compound; symmetry; system; functional; remark; result
AuPb2O2I; R-3m; -; r²SCAN; -; "stiffness matrix element C13 44.52 GPa; stiffness matrix element C33 89.73 GPa; stiffness matrix element C44 4.98 GPa; Voigt-Reuss-Hill Poisson ratio ν_VRH 0.421; polycrystalline longitudinal sound velocity 2.765 km s⁻¹; S-wave velocity of the polycrystalline material 1.022 km s⁻¹"
CrNb3C2N2; P3m1; -; PET-OMat-S (machine-learned potential); -; "Voigt–Reuss–Hill shear modulus 99.70 GPa; E_Hill 264.6 GPa; stiffness matrix element C11 452.8 GPa; stiffness matrix element C12 168.0 GPa; stiffness matrix element C13 141.8 GPa; stiffness matrix element C33 485.7 GPa"
Ag5Sn; Amm2; -; r²SCAN; -; D(E) averaged from about 0.2 eV below to about 0.2 eV above E_F 0.267 states/eV per atom
SrSO3 (strontium sulfite); P21/m; -; TPSS; -; atomic volume 14 Å³/atom
TaHfS2Se2; -; 2D sheet; LDA; -; D(E) averaged from about 0.2 eV below to about 0.2 eV above E_F 0.321 states/eV per atom
VRbOCl4; C2; -; r2SCAN+D3(BJ); -; enthalpy of formation -1.9 eV/atom
Al4Cu2PtCo; P4mm; -; PBEsol+SOC; -; "D(E) averaged from about 0.2 eV below to about 0.2 eV above E_F 0.296 states/eV per atom; maximum spin magnetic moment on a single atom 0.461 Bohr magnetons; maximum absolute local orbital moment 0.016 Bohr magnetons"
Sn4ZnAlIn4Mg2; I222; -1.5% (010) biaxial strain; r²SCAN; -; calculated band gap 0.0 eV
Al2MgGeO6; P-3m1; -2.4% (0001) biaxial strain; HSE06+D3; -; atomic volume 10 Å³/atom
Au5Mn; Amm2; -; PET-OMat-S (machine-learned potential); "not the ground state; without LO-TO splitting"; highest Γ-point phonon frequency 171 cm⁻¹
PdCo2Fe5; R3m; -; MACE-MPA-0 (machine-learned potential); -; "Voigt–Reuss–Hill shear modulus 71.85 GPa; E_Hill 190.1 GPa; stiffness matrix element C11 308.1 GPa; stiffness matrix element C12 131.0 GPa; stiffness matrix element C13 99.17 GPa; stiffness matrix element C33 332.1 GPa"
AuCs3Ge4; Pmmn; under uniaxial strain of -1.5% in the [010] direction, other dimensions fixed; LDA; -; calculated band gap 0.9 eV